First-principles data

[DFT-r2SCAN] Hf2PtGe (space group P21/m): average Pt-site bond length (9 nearest neighbors) = 2.786 Å
[DFT-r2SCAN] Sr₄Ni₃PtIn₄ (space group Pm, #6): average Pt-site bond length (9 nearest neighbors) = 3.038 Å